Computed values

1. CCCC adsorbed on Ru(0001): rev-vdW-DF2 (remark: this method missed its lab check) E_form using CH4 gas and H2 gas as references 6.10 eV